First-principles data

According to HSE06 ΔSCF, an As atom (bonded to 1 H at 1.50 Å, 1 Al at 2.45 Å, 1 Ga at 2.52 Å and 1 In at 2.65 Å; bonded to the added H; 1.4 Å into the In0.5Ga0.5As from the interface) at a regular As-As bond with added 2 H (charge 0; 1.2 Å into the In0.5Ga0.5As from the interface) in a stack of Al2O3/In0.5Ga0.5As(001) stack (As-terminated substrate) (remark: atoms' shifts narrowly missed their lab check; one small model of the interface; the alloy is an ordered stand-in; atoms move off their sites) has an As 3d core-level shift relative to the mean binding energy inside defect-free In0.5Ga0.5As of 0.37 eV.